## Ba2TaSnO6 (P4/mmm)
r²SCAN results
formation energy: -2.80 eV atom⁻¹

## Mn6CoNi3 (P4mm)
SevenNet-l3i5 (machine-learned potential) results
lowest zone-centre optic mode frequency (negative when imaginary): 67.12 cm-1

## IrRh6In (P4/mmm, no. 123), -1.5% uniaxial strain along [001]
GGA-PBEsol results
atomic volume: 14.2 Å³ per atom

## C14H12F12I2N2 (P-1, no. 2), at 6 GPa
LDA results
remark: doubtful
reciprocal of the direction-averaged inverse hole effective mass: 2.194 m_0

## AuGaS2 (P42/m), on the lattice of AuAlS2
GGA-PBEsol results
remark: doubtful: it relaxed to a cell whose proportions differ from the given one's by over 8%
C33: 72.07 GPa
C44: 6.17 GPa
ν (Hill average): 0.283
polycrystalline longitudinal sound velocity: 2.138 km s⁻¹
isotropic aggregate VS: 1.176 km s⁻¹
Debye temperature from elastic wave velocities: 133.4 K

## Ta2Fe3Ni (R-3m, no. 166), spins parallel
GGA-PBEsol results
atomic volume: 12.5 Å³ per atom

## La2BiAs (P4/mmm, no. 123), at 1 GPa
HSE06 results
theoretical band gap Eg: 0.00 eV

## Sr3Au2Fe2O5Se2 (I4/mmm, no. 139)
PBEsol+U results
electronic DOS in a window of about ±0.4 eV centered on the Fermi energy: 0.147 states/eV per atom
spin polarization near the Fermi level: -68.32 %
maximum local spin moment: 4.257 Bohr magnetons

## CuWO3F2 (P21/m), at 8 GPa
r²SCAN results
maximum local spin moment: 0.742 Bohr magnetons

## ZnCdGe2P2As2 (C2, no. 5), +4.5% shear strain between [010] and [100]
HSE06 results
theoretical band gap Eg: 1.12 eV

## Fe3N2 (I4/mmm, no. 139), spins alternating (100) planes
vdW-DF results
electronic DOS in a window of about ±0.4 eV centered on the Fermi energy: 1.116 states/eV per atom
maximum local spin moment: 2.617 Bohr magnetons

## IrPt3Cu2Al3 (Pmm2, no. 25)
MACE-MPA-0 (machine-learned potential) results
formation energy: -0.24 eV atom⁻¹

## xenon dichloride (XeCl2) (I4/mmm, no. 139)
SG4 results
remark: doubtful: it includes the strain energy of another functional's geometry
formation energy: 0.01 eV atom⁻¹

## Cd3Al2O6 (R3m, no. 160)
HSE06 results
theoretical band gap Eg: 1.13 eV

## TiWRu3Al3 (Pmm2)
WC results
electronic DOS in a window of about ±0.2 eV centered on the Fermi energy: 0.748 states/eV per atom

## TiTa3SSe7 (Pm, no. 6)
OFR2 results
electronic DOS in a window of about ±0.4 eV centered on the Fermi energy: 0.622 states/eV per atom